Calculated properties

1. single H2O inserted as an intact molecule or an OH pair into an a-InGaZnO4 model cooled at 270 K/ps, mean over sites beside voids: HSE06 (relaxed in HSE06) (remark: a learned potential made the glass; not checked against measurements, and a related check on crystals missed) E(2 OH) − E(intact molecule) -0.70 eV